clean (001) surface of silicon with 2×1 periodicity, reaction GeH3CH3(g) → GeH2CH3* + H* (dissociative adsorption) at facing atoms of two dimer rows (bare Si and bare Si), 2.36 nm² cell by r2SCAN+rVV10 (remark: a state with two lone dangling bonds may have a lower, spin-polarized form) => length of the new Ge-Si bond in the product 2.38 Å, length of the new H-Si bond in the product 1.49 Å